Computed values

fct iron platinum by DFT (PBE) -> D_calc 14.90 g/cm³, average nearest-neighbor distance 2.695 angstrom, a-axis length 2.724 angstrom, unit cell dimension c 3.769 angstrom, avg. NN distance at the Fe site (12 neighbors) 2.705 angstrom [expt.: a = 2.719, c = 3.722 Å (ordered FePt, small tetragonal cell); FePt (tetraferroplatinum, tetragonal, P4/mmm): density 15.16 g/cm³]
NbMoWO₉ (P4mm, tetragonal) by DFT (PBEsol) -> D_calc 5.027 g/cm³, average nearest-neighbor distance 1.859 angstrom, a-axis length 3.811 angstrom, unit cell dimension c 11.75 angstrom, avg. NN distance at the Nb site (6 neighbors) 1.972 angstrom
Ru₆ZrSrSi₄ (P6/mmm, hexagonal) by DFT (PBEsol) -> D_calc 7.877 g/cm³, average nearest-neighbor distance 2.521 angstrom, a-axis length 5.483 angstrom, unit cell dimension c 7.268 angstrom, avg. NN distance at the Zr site (20 neighbors) 3.273 angstrom
Nb₃Ru₃CN₅ (P4mm, tetragonal) by DFT (PBEsol) -> D_calc 9.102 g/cm³, average nearest-neighbor distance 2.119 angstrom, a-axis length 3.030 angstrom, unit cell dimension c 13.20 angstrom, avg. NN distance at the Ru site (6 neighbors) 2.158 angstrom
Sn₄Co₆YLa (P6/mmm, hexagonal) by DFT (PBE) -> D_calc 8.172 g/cm³, average nearest-neighbor distance 2.662 angstrom, a-axis length 5.609 angstrom, unit cell dimension c 7.876 angstrom, avg. NN distance at the Co site (8 neighbors) 2.677 angstrom
GeZnO₂ (P3m1, trigonal) by DFT (PBE) -> D_calc 4.437 g/cm³, average nearest-neighbor distance 1.987 angstrom, a-axis length 3.252 angstrom, avg. NN distance at the Ge site (4 neighbors) 2.376 angstrom
ScAlYLaO₆ (R3, rhombohedral) by r2SCAN meta-GGA -> D_calc 4.709 g/cm³, average nearest-neighbor distance 2.039 angstrom, a-axis length 5.355 angstrom, unit cell dimension c 16.86 angstrom, avg. NN distance at the Al site (6 neighbors) 1.958 angstrom
A15 V₃Sb by DFT (PBE) -> D_calc 7.601 g/cm³, average nearest-neighbor distance 2.539 angstrom, a-axis length 4.932 angstrom, avg. NN distance at the Sb site (12 neighbors) 2.757 angstrom [expt.: a = 4.939 Å (A15)]